We ran PBEsol + defect scattering theory on an interstitial oxygen atom complexed with a zirconium vacancy defect in Zr₄Al₃ (No. 191) (Zr vacancy at Wyckoff 2e) (remark: not checked against measurements) and found that its average residual resistivity per at.% over crystal directions, dilute limit is 40.6 μΩ cm per at.%.
When an interstitial carbon atom complexed with a lithium vacancy defect in LiAl (No. 227) (in a hole beside the vacant site) is calculated with PBEsol + defect scattering theory (remark: not checked against measurements; may depend on the cell's size), the residual resistivity per atomic percent in the dilute limit is 113 μΩ cm per at.%.